First-principles data

At the DFT (r2SCAN) level, a (100)-oriented Rh2CeGe2 surface [I4/mmm, No. 139] (4.1 Å film) (remark: doubtful: it includes the strain energy of another functional's geometry) shows a surface energy of 1.53 J/m2.

According to DFT (r2SCAN), ScBi3Se6 [P21/m] has a volume of 28.2 Å³/atom.

According to DFT (r2SCAN), N_O (next to 2 Al and 2 Ga) in Al2Ga3CuO8 [Imm2, No. 44] (1 in 16) has a lattice constant a of 5.754 Å, a lattice constant b of 5.864 Å, a lattice constant c of 8.165 Å, a mean distance from the doped site to its 4 nearest neighbours of 1.912 Å and a change in volume per atom of 0.185 %.

At the hybrid DFT (HSE06) level, a slab cut parallel to the (010) plane of AgAu5Sc6 (about 7 Å thick ({110} on the underlying cubic axes), with Li for the outermost Au) shows a work function of 3.69 eV.

At the hybrid DFT (HSE06) level, Sr_Ba^× (next to 3 Ba, 12 Mg and 1 Sr) in Mg8SrBa3 [P3m1, No. 156] (36-atom cell) shows a density of states within about 0.4 eV of the Fermi level of 0.667 states/eV per atom.

According to HISS, C_i^× in Cu2TiGe [P4/mmm, No. 123] (32-atom cell) has a density of states within about 0.4 eV of the Fermi level of 0.310 states/eV per atom.

According to LDA (VWN), the (001) surface of AgAl [Fd-3m] (10.0 Å film) has a calculated band gap of 0.00 eV.

According to WC, Sc_Sr in strontium tungstate [C2/c, No. 15] (1 in 4) (remark: doubtful: it includes the strain energy of another functional's geometry) has a substitution energy of 1.76 eV.